With HSE06, we obtain for the (100) surface plane of Zn$_{2}$CdPbSe$_{4}$ (space group I-4, #82) (15.3 Å thin film) an E$_{vac}$ − E$_{CBM}$ of 3.41 eV.